Computed values

SOGGA predicts that Cu3Y2LaO6 (space group C2/m) (remark: doubtful: it includes the strain energy of another functional's geometry) has an energy of mixing from YCuO2 and LaCuO2 in the R-3m structure of 8.178 meV/atom.